DFT results

r2SCAN+rVV10 run on Yb-doped tetragonal (P42/nmc) HfO2 with Yb on 12.5% of cation sites and compensating vacancies on 3.12% of O sites, stress-free, one quasi-random Hf28Yb4O62 cell (remark: the tetragonal cell is distorted, and is tetragonal only on average; the cell is held, and may deform if free; the atoms moved further after the cell was relaxed, which leaves some stress; nearer to cubic than to tetragonal) finished: effective frequency of the polar phonons = 266 cm⁻¹
r2SCAN+rVV10 run on P42/nmc HfO2 containing 6.25 cation% Al, compensating O vacancies on 1.56% and further uncompensated O vacancies on 1.56% of the O sites, stress-free, one quasi-random Hf30Al2O62 cell (remark: the tetragonal cell is distorted, and is tetragonal only on average; the cell is held, and may deform if free) finished: effective frequency of the polar phonons = 259 cm⁻¹